{"compound": "Co2Cu4Al", "space_group": "C2/m, monoclinic", "system": "(001) biaxial strain, ε = -3%", "method": "PBEsol", "remark": "doubtful", "ΔE vs. the undeformed cell [meV atom⁻¹]": 14.66}
{"compound": "NaTl2TaSe4", "space_group": "I-42m, tetragonal", "method": "HSE06", "m_e* [m_0]": 0.80}
{"compound": "ordered SrSe0.25Te0.75", "space_group": "Cmmm, orthorhombic", "method": "r2SCAN", "hole effective mass (harmonic mean over directions) [m_0]": 0.405, "G_VRH [GPa]": 23.95, "polycrystalline Young's modulus (Hill) [GPa]": 59.10, "Poisson's ratio from the Hill-averaged bulk and shear moduli": 0.234, "polycrystalline longitudinal sound velocity [km/s]": 3.839}
{"compound": "Sc3In", "space_group": "Pm-3m", "method": "HSEsol", "calculated band gap [eV]": 0.00}
{"compound": "Na2MgI4", "space_group": "Cmmm, orthorhombic", "method": "PBEsol", "ΔE_f [eV per atom]": -1.36}
{"compound": "C6H8B2O4", "space_group": "P-1, triclinic", "system": "(010) biaxial strain, ε = +1.2%", "method": "rVV10", "m_e* [m_0]": 1.58}
{"compound": "In5GaN5As", "space_group": "Cm", "system": "-1% biaxial strain in the (001) plane", "method": "PBEsol", "electronic density of states near the Fermi level (within about 0.4 eV) [states/eV per atom]": 0.078, "ΔE vs. the undeformed cell [meV atom⁻¹]": 2.060, "average in-plane stress (σ_xx + σ_yy)/2 (tensile > 0) [GPa]": -1.929}
{"compound": "Pb4CdS3Se2", "space_group": "I4/mmm", "system": "+2.4% uniaxial strain along [001]", "method": "PET-OMat-S (machine-learned potential)", "ΔE vs. the undeformed cell [meV atom⁻¹]": 3.166, "uniaxial tensile stress (negative in compression) [GPa]": 1.354}
{"compound": "Ba2PtCu", "space_group": "R3m, rhombohedral", "system": "(0001) biaxial strain, ε = -1.5%", "method": "r²SCAN+SOC", "mean atomic volume [A^3/atom]": 36.0}
{"compound": "NaLaTi2O6", "space_group": "P4/mmm", "method": "SCAN", "remark": "doubtful", "hole effective mass (harmonic mean over directions) [m_0]": 1.423}
{"compound": "InGeP", "space_group": "P3m1, trigonal", "system": "(0001) biaxial strain, ε = -0.75%", "method": "HSE06", "calculated band gap [eV]": 0.84}
{"compound": "ordered Ga0.625Al0.375P", "space_group": "Amm2, orthorhombic", "system": "under uniaxial strain of -1% in the [001] direction", "method": "SOGGA", "mean atomic volume [A^3/atom]": 20.0}